crystal	space group	system	theory	remark	result
Hf3GeO8	P-1	interstitial Cu	the study of a defect (r2SCAN, against HSE06's band edges)	-	defect formation energy E_f (E_F at midgap, most favorable chemical potentials) 2.28 eV; interstitial incorporation energy of copper from its elemental phase, with the Fermi level at the centre of the band gap 2.28 eV
Sm2MnRhO6	P21/c	element: O	r²SCAN	-	surface V_O formation energy 3.25 eV
Zn4Ti3Ge3O16	P-1	-	DD-RSH-CAM with spin-orbit coupling	-	computed DD-RSH-CAM direct–fundamental gap difference E_g,dir − E_g 0.18 eV
RhPd2As6	Pbca	-	r²SCAN	-	bulk modulus B_0 130 GPa
NaAlGeO4(110)	Pna2_1	-	r²SCAN	may be polar	E_surf 1.2 J m⁻²
CaPbBi2Te5(0001)	P3m1	-	r²SCAN	-	E_surf 0.1 J m⁻²
ZnIn2S4	P4_122	-	r2SCAN+rVV10	-	ΔH_f -0.8 eV per atom
Nb3Ir4Ga	I4/mmm	-	BEEF-vdW	-	volumetric mass density 14.62 g/cm3; formation energy ΔE_cp relative to the most competing phases 119 meV/atom; total density of states (TDOS) at E_F 0.65 per eV per atom
NaTaTe2(10-11)	P6_3/mmc	-	r²SCAN	-	E_surf 0.4 J m⁻²
Pd3Hg7	Immm	-	r²SCAN	-	bulk modulus B_0 61 GPa
CsCuS	Cmcm	-	HSE06	-	computed energy gap 2.7 eV
PdSeS	P2_1	-	r2SCAN+rVV10	-	volumetric mass density 5.85 g/cm3; formation energy ΔE_cp relative to the most competing phases 17 meV/atom; cohesive energy 3.72 eV per atom
FeAl3Sb4	P-4m2	-	r²SCAN	-	atomic volume 29 A^3/atom
Ni2Ir11HgSn12Bi2	R-3m	-	r²SCAN	-	atomic volume 20 A^3/atom
Cd3(SH)S2Cl	C2/c	-	r2SCAN+rVV10	-	volumetric mass density 4.14 g/cm3; formation energy ΔE_cp relative to the most competing phases 41 meV/atom; cohesive energy 2.86 eV per atom
LaCu2Al10(001)	Fmmm	-	r²SCAN	-	E_surf 1.0 J m⁻²
Ni5Ir2Al5Si3	R3m	-	r²SCAN	-	ΔH_f -0.6 eV per atom
Ga4Sb2O9	Pbam	-	r²SCAN	-	modulus of elasticity in shear 59 GPa; E 150 GPa
V2Mo4N7	P6_3/mcm	-	r²SCAN	-	formation energy ΔE_cp relative to the most competing phases 43 meV/atom; cohesive energy 5.81 eV per atom; total density of states (TDOS) at E_F 0.25 per eV per atom
Li15CuNb2O15	C2/m	-	r²SCAN	-	magnetization M 0.0 μB per atom
CaWN2(10-1)	P2_1/m	-	r²SCAN	-	work function Φ 2.5 eV
MoPt5Si(001)	P4/mmm	-	r²SCAN	-	work function Φ 5.3 eV
FeCuGa2	Fm-3m	-	r²SCAN	-	volumetric mass density 8.37 g/cm3; formation energy ΔE_cp relative to the most competing phases 120 meV/atom; cohesive energy 3.56 eV per atom; total density of states (TDOS) at E_F 0.28 per eV per atom
GaSi3C3N	Pm	(010) surface	r²SCAN	-	ionization potential (IP) 5.0 eV
Ti3Ta2Ir3O	P6_3/mcm	-	PBEsol	-	atomic volume 15 A^3/atom
Co2Ga4O9	C2/m	-	r²SCAN	-	modulus of elasticity in shear 87 GPa; E 227 GPa
Hf2Sn	P63/mmc	(10-10) surface	r²SCAN	-	E_surf 1.7 J m⁻²
K2MgSnO4	Pca2_1	-	HSE06	-	ΔH_f -1.9 eV per atom
TiNb2WO10	P2_1/m	-	rev-vdW-DF2	-	atomic volume 14 A^3/atom
Ac3AlO6	P21/c	(111) surface	r²SCAN	-	E_surf 0.7 J m⁻²
PtAu2Se4	P2/m	-	r2SCAN+D4	-	computed energy gap 0.0 eV
Ru9Zn6GeSb8(111)	Fm-3m	-	r2SCAN+rVV10	-	E_surf 1.9 J m⁻²